## MnRu2Sb (Fm-3m), Fe substituting for Mn, 1 in 8
DFT-r2SCAN results
mean density of states in a window of roughly ±0.4 eV centred on E$_{F}$: 0.485 states/eV per atom
spin polarization around the Fermi energy: 81.41 %
total spin moment per cell: 33.62 Bohr magnetons
maximum site-projected spin moment: 3.867 Bohr magnetons

## MoTi$_{3}$Si$_{4}$ (No. 36)
BLYP results
mean density of states in a window of roughly ±0.4 eV centred on E$_{F}$: 0.612 states/eV per atom

## CoSe (P-3m1)
rVV10 results
mean density of states in a window of roughly ±0.4 eV centred on E$_{F}$: 1.065 states/eV per atom

## ordered ZrNbTa$_{2}$Si$_{0.5}$Ge$_{1.5}$ (No. 107)
DFT-PBEsol results
mean density of states in a window of roughly ±0.4 eV centred on E$_{F}$: 0.462 states/eV per atom
formation energy referenced to the P4mm phases of ZrNbTa$_{2}$Ge$_{2}$ and ZrNbTa$_{2}$Si$_{2}$: -3.355 meV per atom